Computed values

* SrPb₂Te₃ (space group P3̄m1): optB88-vdW computed minimum direct band gap 1.273 eV